Calculated properties

reaction Rh(hfac)(CO)2(g) + 1/2 H2(g) + 2 O2(g) → Rh(s) + CF3CHO(g) + CF2O(g) + 2 CO2(g) + 2 CO(g) + HF(g), hfac: hexafluoroacetylacetonate / RPBE//rev-vdW-DF2 (remark: this method missed its lab check, putting depositions too far uphill) / ΔE_el for the reaction: -7.19 eV / Gibbs reaction energy at 200 °C, all gases at 1 bar each: -9.96 eV / Gibbs reaction energy at 300 °C, all gases at 1 bar each: -10.51 eV / Gibbs reaction energy at 400 °C, all gases at 1 bar each: -11.06 eV
the reaction Ru(cod)(CO)3(g) + 2 chd(g) → Ru(s) + 10/3 C6H6(g) + 3 CO(g) + 4 H2(g), chd: 1,3-cyclohexadiene, cod: 1,5-cyclooctadiene / rev-vdW-DF2 (remark: this method missed its lab check, putting depositions too far uphill) / ΔE_el for the reaction: 2.48 eV / Gibbs reaction energy at 200 °C, all gases at 1 bar each: -3.23 eV / Gibbs reaction energy at 300 °C, all gases at 1 bar each: -4.20 eV / Gibbs reaction energy at 400 °C, all gases at 1 bar each: -5.18 eV
reaction WOCl4(g) + 5/2 Si2H6(g) → WSi2(s) + 2 SiCl2(g) + SiO(g) + 15/2 H2(g) / rev-vdW-DF2 (remark: this method missed its lab check, putting depositions too far uphill) / ΔE_el for the reaction: 0.61 eV / Gibbs reaction energy at 200 °C, all gases at 1 bar each: -3.69 eV / Gibbs reaction energy at 300 °C, all gases at 1 bar each: -4.49 eV / Gibbs reaction energy at 400 °C, all gases at 1 bar each: -5.30 eV
the reaction Mo(acac)3(g) + 9 HCOOH(g) → Mo(s) + 24 CO(g) + 39/2 H2(g), acac: acetylacetonate / rev-vdW-DF2 (remark: this method missed its lab check, putting depositions too far uphill) / ΔE_el for the reaction: 32.78 eV / Gibbs reaction energy at 200 °C, all gases at 1 bar each: 5.15 eV / Gibbs reaction energy at 300 °C, all gases at 1 bar each: 0.48 eV / Gibbs reaction energy at 400 °C, all gases at 1 bar each: -4.20 eV
reaction NiCp(NO)(g) + 2 SiH4(g) → NiSi2(s) + CpH(g) + 7/2 H2(g) + NO(g) / r2SCAN+rVV10//rev-vdW-DF2 (remark: this method missed its lab check, putting depositions too far uphill) / ΔE_el for the reaction: -0.60 eV / Gibbs reaction energy at 200 °C, all gases at 1 bar each: -2.08 eV / Gibbs reaction energy at 300 °C, all gases at 1 bar each: -2.37 eV / Gibbs reaction energy at 400 °C, all gases at 1 bar each: -2.67 eV
reaction Ir(acac)(CO)2(g) + 12 O3(g) → Ir(s) + 7 CO2(g) + 3/2 H2(g) + 12 O2(g) + 2 H2O(g), acac: acetylacetonate / r2SCAN+rVV10//rev-vdW-DF2 (remark: this method missed its lab check, putting depositions too far uphill) / ΔE_el for the reaction: -46.20 eV / Gibbs reaction energy at 200 °C, all gases at 1 bar each: -52.48 eV / Gibbs reaction energy at 300 °C, all gases at 1 bar each: -53.76 eV / Gibbs reaction energy at 400 °C, all gases at 1 bar each: -55.02 eV
reaction TaBr5(g) + 9 SiH3Cl(g) → TaSi2(s) + 5/2 SiBr2(g) + 9/2 SiCl2(g) + 27/2 H2(g) / optB88-vdW//rev-vdW-DF2 (remark: this method missed its lab check, putting depositions too far uphill) / ΔE_el for the reaction: 8.17 eV / Gibbs reaction energy at 200 °C, all gases at 1 bar each: 1.21 eV / Gibbs reaction energy at 300 °C, all gases at 1 bar each: -0.08 eV / Gibbs reaction energy at 400 °C, all gases at 1 bar each: -1.38 eV